Calculated properties

N12 run on Ni2CuIn5 (space group Imm2), at 16 GPa finished: density of states within about 0.2 eV of the Fermi level = 0.342 states/eV per atom
PBEsol run on VCo5Ga6 (space group No. 71) finished: density of states within about 0.4 eV of the Fermi level = 0.659 states/eV per atom, spin polarisation near the Fermi level = 4.17 %, largest spin moment on one atom = 1.480 μB
RS-DDH run on Mg2NiO4 (space group Cmmm) finished: computed smallest direct gap = 3.397 eV
r2SCAN run on Ca2SnBiO6 (space group No. 146) finished: reflectance at 589 nm = 20.30 %, refractive index at 589 nm = 2.535, extinction coefficient at 589 nm = 0.477, refractive index at 193 nm = 1.808, extinction coefficient at 193 nm = 0.556
r2SCAN run on Cd3ZnS4 (space group R-3m), at 12 GPa finished: computed band gap = 0.55 eV
HSE06 run on Tl3WO3F3 (space group R3), at 8 GPa finished: lattice constant a = 6.388 Å, lattice constant c = 13.80 Å, density = 9.216 g/cm³, mean distance to the nearest neighbour = 2.121 Å, shortest distance from Tl to its first shell of neighbours = 2.619 Å, longest distance from Tl to its first shell of neighbours = 2.983 Å
PBEsol run on PbIn2SnO6 (space group No. 148), at 6 GPa finished: volume = 14.9 Å³/atom
r2SCAN-L run on β-Nb2C (space group P-31m), +1.12% shear strain between [11-20] and [1-100] finished: density of states within about 0.2 eV of the Fermi level = 0.433 states/eV per atom
PBEsol run on K4TiVF10 (space group C2/m) finished: net moment = 0.19 μB/atom
WC run on CrCu5As (space group No. 123) (remark: not the ground state; doubtful: it includes the strain energy of another functional's geometry) finished: energy of formation = 0.25 eV/atom
r2SCAN+rVV10 run on Ta4IrZn3 (space group No. 47) finished: computed band gap = 0.00 eV
r2SCAN run on Zr4Al (space group I4/mmm) finished: density = 5.966 g/cm³, mean distance to the nearest neighbour = 3.063 Å, lattice constant a = 3.174 Å, lattice constant c = 21.66 Å, mean distance from the Zr site to its 14 nearest neighbours = 3.323 Å